First-principles data

formula & symmetry & case & functional & remark & result & experimental value \\
\hline
monoclinic ZrSnS$_{2}$Se$_{2}$ & Pm & free-standing 2D crystal, 1 layer & DFT-PBEsol & doubtful & work function φ 5.99 eV & - \\
NaLiCl2 & P4/mmm & - & DFT-r2SCAN & - & volume per atom 19.6 Å3/atom & - \\
Cd3HgS2Se2 & Pm & - & DFT-PBE & - & theoretical maximum bandgap in the neighbourhood of the Fermi energy 0.246 eV; theoretical electronic gap between occupied and empty levels 0.246 eV & - \\
GeSiO4 & P21 & neutral O vacancy (site 1 of 4), 24-atom cell & HSE06@PBE & - & theoretical maximum bandgap in the neighbourhood of the Fermi energy 5.770 eV; theoretical electronic gap between occupied and empty levels 5.770 eV & - \\
orthorhombic scandium cobalt carbide (Sc$_{3}$CoC$_{4}$) & Immm & (100)-oriented surface, 3.4 Å film & PW91 & doubtful: it includes the strain energy of another functional's geometry & surface energy 2.09 J/m^2 & - \\
tetragonal Zr$_{2}$NiPdSn$_{2}$ intermetallic & P$\bar{4}$m2 & - & PET-OMat-S (machine-learned potential) & - & max. Γ phonon freq. (computed cell) 218.2 cm^-1; excess enthalpy over a mechanical mixture of F$\bar{4}$3m ZrNiSn and F$\bar{4}$3m ZrPdSn 8.694 meV atom⁻¹ & - \\
antifluorite K$_{2}$Se & - & (111)-oriented surface, 17.2 Å film & PBE+D3 & - & IP 3.35 eV & - \\
tetragonal calcium beryllium germanide (CaBe$_{2}$Ge$_{2}$) & P4/nmm & (100)-oriented surface, 3.9 Å film & rSCAN & doubtful & electronic DOS in a window of about ±0.2 eV centered on the Fermi energy 0.341 states/eV per atom & - \\
rhombohedral yttrium gallium oxide (YGaO$_{3}$) & R$\bar{3}$c & - & PW91 & - & hole effective mass (harmonic mean over directions) 1.081 m0 & - \\
chalcopyrite MgSiP2 & I-42d & In substituting for Si, 25% In & PBE0 & - & theoretical electronic gap between occupied and empty levels 0.000 eV & - \\
Sc2TiSiO7 & Cm & - & DFT-PBEsol & - & static dielectric constant ε$_{0}$ 12.2 & - \\
cristobalite SiO$_{2}$ & P4$_{1}$2$_{1}$2 & (100)-oriented surface, 10.1 Å film & MS2 & - & IP 6.86 eV & SiO2 (amorphous): ionisation energy 9.4 eV \\
triclinic manganese aluminum oxide (MnAlO$_{3}$) & P$\bar{1}$ & neutral Al vacancy, 30-atom cell & DFT (LDA) & - & M$_{tot}$ per cell 1.001 μ_B; maximum local spin moment 3.383 μ_B & - \\
trigonal Mo$_{4}$SSe$_{4}$Te$_{3}$ & P3m1 & substitutional Ta on the Mo site (site 1 of 4), 1 in 12 & r2SCAN+rVV10 & - & theoretical electronic gap between occupied and empty levels 0.000 eV & - \\
fcc Co & - & (001)-oriented surface, 15.7 Å film & DFT-PBEsol & - & work function φ 4.79 eV & Co (fcc, Fm-3m): work function 5 eV \\
Li3PSeS3 & Cm & Br substituting for Se, 1 in 8 & DFT-r2SCAN & doubtful: it includes the strain energy of another functional's geometry & substitution energy E$_{sub}$ -0.04 eV & - \\
rhombohedral PtCoOSe & R3m & (11$\bar{2}$0)-oriented surface, 9.4 Å film & PBE+U & - & theoretical VBM–CBM gap 0.00 eV & - \\
zinc oxide (ZnO) & - & (10$\bar{1}$0)-oriented surface, 11.4 Å film & SevenNet-l3i5 (machine-learned potential) & - & surface energy 0.85 J/m^2 & - \\
hexagonal hafnium zirconium nitride (HfZrN$_{2}$) & P$\bar{6}$m2 & (11$\bar{2}$0)-oriented surface, 7.9 Å film & MACE-MPA-0 (machine-learned potential) & - & surface energy 2.18 J/m^2 & - \\
Sc3InN4 & Cmmm & neutral Sc vacancy (site 1 of 2), 32-atom cell, from the pure elements & DFT (LDA) & doubtful: it includes the strain energy of another functional's geometry & energy of formation 9.82 eV & - \\
LaIrSi3 & I4mm & neutral Si vacancy (5-fold site), 25-atom cell, from the pure elements & PET-MAD-S 1.6 (machine-learned potential) & - & energy of formation 1.82 eV & - \\
monoclinic cadmium aluminum gallium sulfide (Cd$_{2}$AlGa$_{3}$S$_{8}$) & C2 & - & WC & doubtful & hole effective mass (harmonic mean over directions) 0.640 m0 & - \\
rhombohedral Li$_{3}$Ga$_{2}$ intermetallic & R$\bar{3}$m & (0001)-oriented surface, 13.8 Å film & DFT-PBE & - & surface energy 1.65 J/m^2 & - \\
monoclinic Sb$_{4}$Se$_{3}$Te$_{3}$ & C2/m & free-standing 2D crystal, 2 layers & PBE+D3 & - & hole effective mass (harmonic mean over directions) 0.428 m0 & - \\